Calculated properties

At the HSE06 level, a neutral Ir-on-W antisite (Ir_W) in Ir3W (Pm-3m) (supercell of 32 atoms) shows a D(E) averaged from about 0.4 eV below to about 0.4 eV above E_F of 0.494 states/eV per atom. At the GGA-PBEsol level, a neutral missing Zn atom (v_Zn) (site 2 of 2) in Zn2CuAg (I-4m2) (supercell of 36 atoms) shows a D(E) averaged from about 0.4 eV below to about 0.4 eV above E_F of 0.255 states/eV per atom. At the optB88-vdW level, GeSi6C6Sn (Cm) shows a D(E) averaged from about 0.4 eV below to about 0.4 eV above E_F of 0.072 states/eV per atom. According to HSE06, Ni on the Cu site (Ni_Cu) (site 2 of 2) in SnCu3 (I4/mmm) (1 in every 24 substituted) has a D(E) averaged from about 0.4 eV below to about 0.4 eV above E_F of 0.206 states/eV per atom. At the LDA level, Ba2Mg2Au2Si3Ge (C2) shows a D(E) averaged from about 0.4 eV below to about 0.4 eV above E_F of 0.296 states/eV per atom. At the r²SCAN level, Ag6AuPd (P-6m2) shows a D(E) averaged from about 0.4 eV below to about 0.4 eV above E_F of 0.249 states/eV per atom. At the r2SCAN+D3(BJ) level, As on the S site (As_S) (site 4 of 4) in W3TaS8 (Imm2) (1 in every 16 substituted) shows a D(E) averaged from about 0.4 eV below to about 0.4 eV above E_F of 0.253 states/eV per atom. At the GGA-PBEsol level, a neutral missing Gd atom (v_Gd) (20-fold site) in Co4GdB (P6/mmm) (supercell of 36 atoms) shows a D(E) averaged from about 0.4 eV below to about 0.4 eV above E_F of 1.123 states/eV per atom, a spin polarization near the Fermi level of -44.89 % and a largest single-site spin moment (m_max) of 6.851 Bohr magnetons. At the HSE06 level, Ge on the Sn site (Ge_Sn) in Sn3Au2Pt (R-3c) (1 in every 12 substituted) shows a D(E) averaged from about 0.4 eV below to about 0.4 eV above E_F of 0.288 states/eV per atom. According to HSE06, a neutral missing W atom (v_W) (site 1 of 2) in Ir3Ru3W2 (Pm) (supercell of 32 atoms) has a D(E) averaged from about 0.4 eV below to about 0.4 eV above E_F of 0.530 states/eV per atom. According to r²SCAN, CaLa2Ru (C2/m) has a D(E) averaged from about 0.4 eV below to about 0.4 eV above E_F of 0.789 states/eV per atom. According to LDA, Sb substituting for As (next to 1 As and 3 Re) in Re3As7 (Im-3m) (1 in 28) has a D(E) averaged from about 0.4 eV below to about 0.4 eV above E_F of 0.464 states/eV per atom.